DFT results

InGaZnO4 in a low-density amorphous state at 4.75 g/cm³, Zn atom (bonded to 4 O; 3.45 Å from the defect) at interstitial H (charge -1; as a hydroxyl; nearest metals Ga at 2.4 Å, In at 2.5 Å, In at 2.6 Å, In at 2.8 Å and Ga at 3.0 Å)
functional: HSE06 on r²SCAN geometries
remark: such values missed their lab check; a learned potential made the glass; it may ionize in a larger cell; metals trap two of the electrons, and in HSE06 such forms are almost never as stable as charge +1
electric quadrupole interaction constant C_Q(⁶⁷Zn): 20.1 MHz